Simulation summary

Formula  Symmetry  System  Theory  Result
ordered Zn0.5Mg0.5Se  Pmc21  -  HSE06  computed Eg (direct) 2.949 eV; hole conductivity effective mass (directional harmonic mean) 0.441 m0
Ge2H12Al2N2  P21/c  -  optB88-vdW  computed Eg (direct) 3.511 eV
HgCd3Se2Te2  R3m  -  r2SCAN  computed Eg (direct) 0.203 eV
Sr2SnGeO6  C2/m  -  r2SCAN-L  computed Eg (direct) 1.622 eV
Cd6S2SeTe3  P3m1  -1% uniaxial strain along [0001]  HSE06  computed Eg (direct) 0.997 eV; strain energy Es 0.671 meV per atom; uniaxial stress σ (positive in tension) -0.586 GPa
Rb2PbTe2  Ibam  biaxially strained by +0.75% in the (001) plane  ωB97X  computed Eg (direct) 5.493 eV
antimonyl iodide  P4/nmm  -  HSE03  computed Eg (direct) 2.233 eV; median energy of optical transitions 4.962 eV
Bi3SbS3  P21/m  -  TPSS  computed Eg (direct) 0.823 eV
C7H7IN2O  P-1  at 2 GPa  HSE06+D3  computed Eg (direct) 4.677 eV
NaTe  Pbam  -  HSE06  computed Eg (direct) 0.819 eV
C4Si  R3m  uniaxially strained by +2.4% along [0001]  HSE06  computed Eg (direct) 4.159 eV
KNaCdSnS4  I-4  sheared by +2.25% between the [100] and [001] axes  LAK  computed Eg (direct) 2.803 eV